First-principles data

At the r2SCAN+rVV10 level, the band of the bend of OH bonded to Ga and W (mixed with the symmetric Ga-O stretch of OH bonded to Ga and W; the 2nd highest in wavenumber of 3 such; one mode per cell) at the reacting site after the step O-WF5* + H2O → O-WF4(OH)* + HF (earlier: WF6 binds at O-H and loses F as HF) on amorphous InGaZnO4 with a surface OH density of 6.9 nm⁻² (cell area 1.2 nm²) (remark: one small patch, and a learned potential made the glass; the product may have lower forms) shows a share of the named motion in the band of 59 %.
According to rev-vdW-DF2 on r2SCAN+rVV10 geometries, the reaction Ge-Se + HCl → Ge-Cl + H-Se of one molecule with one Ge-Se bond in amorphous GeSe (at one 2.4 Å bond picked as typical, with the attacked Ge bonded to 4 Se, and the leaving Se to 2 Ge at an angle of 98° to the bond) (remark: the same calculation in r2SCAN+rVV10 missed its lab check on reaction energies; a learned potential made the glass) has a reaction energy (from the free gas and the empty glass, negative if favourable) of 0.77 eV.
At the r2SCAN meta-GGA level, a defect pair of substitutional Zr on the Al site and substitutional Ca on the Al site in alpha-Al2O3 in R-3c, rhombohedral (defect charge of 0) (remark: such values missed their lab check) shows an initial-state O 1s binding-energy shift from the perfect crystal (mean over 3 atoms 1.6 Å from the defect's centre) of -0.14 eV, an initial-state O 1s binding-energy shift from the perfect crystal (mean over 3 atoms 2.8 Å from the defect's centre) of -0.84 eV, an initial-state O 1s binding-energy shift from the perfect crystal (mean over 3 atoms 3.0 Å from the defect's centre) of 0.35 eV and an initial-state O 1s binding-energy shift from the perfect crystal (mean over 2 atoms 4.6 Å from the defect's centre) of -0.32 eV.
According to HISS, substitutional N on an O site with added H near the amorphous Al2O3/amorphous InGaZnO4 interface (distance from interface 1 into the amorphous Al2O3: 2.7 Å) (remark: one site in one model; includes a wider rearrangement of the stack; an unsure charge correction; the passivant doesn't stay bonded at the defect; its depth differs with its charge; not checked against measurements) has a passivation reaction energy (negative if exothermic) exchanging atoms with H2 molecules (Fermi level at mid-gap of amorphous InGaZnO4) of -1.80 eV.
According to rev-vdW-DF2, single Ga adatom, θ-TaN(0001) with full NH coverage in place of the next N (remark: an idealized termination) has a distance to the nearest N atom (at its lowest site) of 2.22 Å, a height above the clean surface's outermost atom (at its lowest site) of 0.51 Å, a Bader charge (at its lowest site) of 0.61 e and a magnitude of its Hirshfeld spin moment (at its lowest site) of 0.00 μB.
According to binary-encounter-Bethe (BEB) theory on G0W0 levels//ωB97X-D3(BJ), gaseous Mo(EtCp)(CO) (name: carbonyl(ethylcyclopentadienyl)molybdenum) (remark: not checked against measurements) has an electron-impact ionization rate coefficient (Maxwellian electrons, kT = 2 eV) of 2.7e-15 m³/s, an electron-impact ionization rate coefficient (Maxwellian electrons, kT = 3 eV) of 1.3e-14 m³/s, an electron-impact ionization rate coefficient (Maxwellian electrons, kT = 5 eV) of 5.8e-14 m³/s and an electron-impact ionization rate coefficient (Maxwellian electrons, kT = 10 eV) of 2.4e-13 m³/s.
According to r2SCAN+rVV10, an unsupported (111) nanosheet comprising 6 cationic layers of orthorhombic Pca21-Hf0.5Zr0.5O2 (polar axis c, Hf and Zr in alternate planes, 1×2 cell, with 2 × (OH⁻ added on the positive face and H⁺ added on the negative face), doped with 1 Si for Hf per 91 Å² cell, dopants in the middle layers) (remark: not checked against measurements; sensitive to the arrangement of H; the k-mesh can miss a band edge) has an ionisation energy (polarization's positive face) of 6.58 eV, an ionisation energy (polarization's negative face) of 5.94 eV, an electron affinity (polarization's positive face) of 2.58 eV, an electron affinity (polarization's negative face) of 1.94 eV and a calculated band gap (counting any surface states) of 4.01 eV.
At the r2SCAN ΔSCF on r2SCAN+rVV10 geometries level, a Zr atom (in C6H17N2OZr; bonded to 2 N and O, and to 2 O of the surface) of the adsorbed product of the step O-Zr(NEtMe)3* + H2O → O-Zr(NEtMe)2(OH)* + HNEtMe (earlier: Zr(NEtMe)4 binds at O-H and loses NEtMe as HNEtMe) on hexagonal La2O3(0001) hydroxylated to 10.0 OH groups/nm² (coverage = 0.83/nm2) (remark: its lab check passed, but had no case like this; one of several forms of this termination; the surface is metastable, as it has a lower form; its calibration, in a metal, may not carry over; the product may have lower forms; a little less sure, as it converged slowly; less sure for a transition metal in a compound) shows a core-level Zr 3d5/2 binding energy (from the vacuum level of the adsorbate-free surface, calibrated to one measured line) of 184.42 eV.
At the transition-state theory with Eckart tunneling on r2SCAN-D4//ωB97X-D3(BJ) level, the gas-phase abstraction SnCl4 + GeH3 → SnCl3 + GeH3Cl shows a log10 of the rate constant in cm³ molecule⁻¹ s⁻¹ (100 °C, high-pressure limit) of -10.8, a log10 of the rate constant in cm³ molecule⁻¹ s⁻¹ (200 °C, high-pressure limit) of -11.1, a log10 of the rate constant in cm³ molecule⁻¹ s⁻¹ (300 °C, high-pressure limit) of -11.2 and a log10 of the rate constant in cm³ molecule⁻¹ s⁻¹ (400 °C, high-pressure limit) of -11.3.
According to HSE06 hybrid DFT, a defect pair of a H interstitial defect and substitutional Zr on the Y site in cubic Y2O3 (charge -1, spin 1/2, on the Y site with 6 O at a mean 2.28 Å, about C1 symmetry, nucleus: Y with 6 O at 2.25 to 2.35 Å, 3.78 Å from the atom with the most spin) (remark: hardly checked against measurements for such a metal; the isotropic part lacks core polarization) has a principal ⁸⁹Y hyperfine value (smallest in size) of -1.87 MHz, a principal ⁸⁹Y hyperfine value (middle in size) of -2.25 MHz and a principal ⁸⁹Y hyperfine value (largest in size) of -6.28 MHz.
According to PBEsol on HSE06 geometries, a defect pair of substitutional Ta on the Hf site and substitutional C on the O site in monoclinic HfO2 in P21/c, monoclinic (charge +2, spin 1/2, on the O site with 3 Hf at a mean 2.08 Å, about C1 symmetry, nucleus: C with 1 O at 1.44 Å, 1 Ta at 2.05 Å and 1 Hf at 2.28 Å, part of the defect and with the most spin) has an isotropic ¹³C hyperfine coupling a of 63.1 MHz, an axial ¹³C hyperfine coupling b (A∥ = a + 2b) of 55.5 MHz and a net spin on the atom (in its Voronoi cell) of 0.612 electrons.
At the LAK on r2SCAN geometries level, an O atom (bonded to 3 In; 3.34 Å from the defect) at an O vacancy with one H 3.1 Å away (charge -1; as H on metal; the missing O was bonded to 3 In; the metals nearest to the vacant site are In at 1.5 Å, In at 2.1 Å, In at 2.4 Å, Zn at 2.4 Å and In at 3.6 Å) in amorphous indium zinc oxide with an atomic In:Zn ratio of 2:1 (remark: such values missed their lab check; a learned potential made the glass; it may ionize in a larger cell; metals trap two of the electrons, and in HSE06 such forms are almost never as stable as charge +1; includes a lasting rearrangement of the glass) shows a quadrupole coupling C_Q of ¹⁷O of 3.55 MHz.
According to HISS, a regular Si-Si bond with 2 added F atoms near the Si4O5N2/Si(001) interface (distance from interface 2 into the amorphous Si4O5N2: 0.1 Å) (remark: one site in one model; a lower state of another sort isn't counted; not checked against measurements) has a passivation reaction energy (negative if exothermic) exchanging atoms with F2 molecules (Fermi level at mid-gap of Si) of -7.26 eV and a passivation reaction energy (negative if exothermic) from 2 HF, releasing H2 (Fermi level at mid-gap of Si) of -1.17 eV.
According to r2SCAN meta-GGA, a free-standing 2 nm thick (101) film of Al3Zr in I4/mmm (D023 structure, 41 atomic layers, both faces Al-terminated and cut 0.49 Å above the next Al layer) (remark: this method missed its lab check on elements' work functions) has a work function of 4.70 eV.
At the r2SCAN meta-GGA level, a defect pair of substitutional O on the S site and substitutional F on the S site in 2H-MoS2 in P63/mmc, hexagonal (2H polytype, at the measured lattice, charge +1, C3v symmetry, atom: the defect's O, with 3 Mo and 1 F as neighbours) shows a single-atom (Einstein) wavenumber (stiffest axis, with all other atoms held) of 520 cm-1, a single-atom (Einstein) wavenumber (middle axis, with all other atoms held) of 492 cm-1 and a single-atom (Einstein) wavenumber (softest axis, with all other atoms held) of 490 cm-1.
At the ωB97X-D3(BJ) level, the reactant complex (RC) for the abstraction Hf(CH3O)4(g) + Cl(g) → Hf(CH3O)3(HCHO)(g) + HCl(g) (calculated as a doublet) shows an entropy at 298 K and 1 bar relative to the separated reactants of -103.7 J/(mol K), a Hf-Cl distance (additional bond between the two reactants) of 2.43 Å, a Hf-Cl Mayer bond order (additional bond between the two reactants) of 0.88, a total Hirshfeld charge on the first reactant's atoms of 0.28 e and a net spin population on the first reactant's atoms of 0.96.
At the DFT (PBEsol) level, the band of the Si-H stretch of SiH bonded to three Si (one mode per cell) at the reacting site after the step BH3(g) → BH2* + H* (at neighbouring atoms of two dimers in one row (bare Si and bare Si)) on Si(001)-2×1 with adsorbed H on all spectator sites (cell area 2.4 nm²) (remark: not checked against measurements; the product may have lower forms; rough, from few k-points) shows an infrared intensity (per cell, summed over both in-plane directions) of 12 km/mol.
According to HSE06 hybrid DFT, a defect pair of substitutional Ti on the Mg site and substitutional Al on the Mg site in MgO (charge +1, spin 1, about C2v symmetry, nucleus: O with 5 Mg at 2.08 to 2.12 Å and 1 Ti at 2.14 Å, 2.14 Å from the atom with the most spin, mean of 2 alike) has a principal ¹⁷O hyperfine value (smallest in size) of 1.53 MHz, a principal ¹⁷O hyperfine value (middle in size) of 2.36 MHz, a principal ¹⁷O hyperfine value (largest in size) of -3.53 MHz and a core-polarization part of the isotropic ¹⁷O hyperfine coupling of 0.66 MHz.
At the PBEsol on r2SCAN geometries level, an Bi atom dissolved interstitially in amorphous TiN (optimized from starting points in the largest free-volume pockets, avg. over sites) (remark: the same calculation in r2SCAN missed its lab check; a learned potential made the glass; other atoms move most in some hops; single hops understate the barrier to diffusion) shows a barrier of the easiest single hop of 2.19 eV and a solution energy at the easiest hop's saddle (against bulk Bi) of 4.01 eV.
At the transition-state theory on r2SCAN+rVV10 level, a single Co adatom on Cu(100) with Pb in a quarter of its top layer (remark: not checked against measurements; the adatom is metastable, as it's lower once it enters or rearranges the surface; the added element's arrangement is assumed; the prefactor is assumed, and may be tenfold off) shows a rate per path of exchange with a surface atom (25 °C) of 3.7e+07 s⁻¹, a rate per path of exchange with a surface atom (100 °C) of 3.7e+08 s⁻¹, a rate per path of exchange with a surface atom (250 °C) of 5.2e+09 s⁻¹ and a rate per path of exchange with a surface atom (400 °C) of 2.3e+10 s⁻¹.
According to optB88-vdW//rev-vdW-DF2, CH2CH2OH adsorbate on Rh(111) with a preadsorbed Me-amd density of 2.5 nm⁻² (1.57 nm² cell, Me-amd: N,N'-dimethylacetamidinate) (remark: the same calculation in rev-vdW-DF2 missed its lab check on clean surfaces; the clean surface's cell may differ in width) has a change in adsorption energy from the clean surface (positive if weaker) of 0.09 eV.
At the ωB97M-V/SMD//B3LYP-D4 level, Si(OH)3-Si(SiH3)(GeH3)2(aq) (dash indicates the target bond, before onset of attack) shows a Si-Si Wiberg bond order (bond to the leaving group) of 0.88, an intrinsic atomic orbital charge on the central Si of 1.59 e, an intrinsic atomic orbital charge on the leaving Si of -0.20 e, a HOMO energy of -9.524 eV and a LUMO energy (may be a diffuse state) of 0.748 eV.
According to HISS, P on N's site in wurtzite AlN in P63mc (net spin 1 μB at charge +1 and 0 μB at charge 0) (remark: such values missed their lab check) has a vertical emission energy if radiative (electron capture at charge +1) of 4.34 eV, a vertical photoionization energy (electron release from charge 0) of 6.11 eV, a vertical emission energy if radiative (hole capture at charge 0) of 0.50 eV and a vertical photoionization energy (hole release from charge +1) of 2.28 eV.
At the r2SCAN+rVV10 level, a single W adatom on two layers of pseudomorphic Ag on Ru(0001) (remark: not checked against measurements; the adatom is metastable, as it's lower once it enters or rearranges the surface; it may sink or react before it hops; a lower route may have been missed; the adatom is partly embedded, or the surface buckles under it; probably depends on the cell's size; the added element's arrangement is assumed) shows a barrier for exchange with a surface atom of 0.602 eV.